First-principles data

At the MACE-MPA-0 (machine-learned potential) level, Co2Fe4MnPd (I4/mmm) shows a minimum optical phonon frequency ω_min at the Γ point (imaginary modes negative) of 61.63 1/cm.

According to HSEsol, C4H4TlI3N2 (P-1) (at 2 GPa) (remark: doubtful) has an electron effective mass m* of 1.09 m₀.

At the DFT-PBEsol level, Cs4NiPtSe4 (Cm) shows a mean first-shell distance ⟨R⟩ for the Cs site of 3.627 Å.

According to DFT-PBEsol, Ga3Mg3Ni2Pd (P-6) has a DOS within ~0.2 eV of E_F of 0.443 states/eV per atom.